Simulation summary

We ran r2SCAN on Sr2Rh3Ga5 intermetallic (Ibam) and found that its unscreened free-carrier plasma energy ħω_p is 2.94 eV, its unscreened plasma energy (minimum over polarisation directions) is 2.78 eV, its lowest plasmon energy ħω_pl is 13.38 eV, its negative of the ratio of the real to the imaginary part of the permittivity at 633 nm is 0.44, its solar absorptance α_s (opaque) is 39 % and its visible light transmission (VLT) through a 10 nm film is 32 %.